vanadium metal (V) in No. 227 was studied in DFT (LDA), where its theoretical band-gap energy equals 0.0 eV. In experiments on V (Im-3m), the band gap is 0 eV (a metal, no gap).
CdHe2TiF6 in No. 225 was studied in DFT-HSE06, where its theoretical band-gap energy equals 7.1 eV.
SrZrN2 in No. 166 was studied in DFT-HSE06, where its theoretical band-gap energy equals 1.2 eV.
Within r²SCAN-L, Na2HgSiS2Se2 in Fmm2 is found to have a theoretical band-gap energy of 1.0 eV.
gallium orthovanadate (GaVO4) in No. 12 (with the lattice vectors of AlVO4) was studied in DFT-PBEsol, where its theoretical band-gap energy equals 2.2 eV.
VTa3Nb2C3 in No. 156 was studied in DFT-PBEsol, where its theoretical band-gap energy equals 0.0 eV.
zirconium monotelluride (ZrTe) in No. 129 ((001) biaxial strain, ε_∥ = +2.4%, ε_⊥ = 0) was studied in HSE06+D3(BJ), where its theoretical band-gap energy equals 0.0 eV.
V2PtC in R3m was studied in DFT-HSE06, where its theoretical band-gap energy equals 0.0 eV.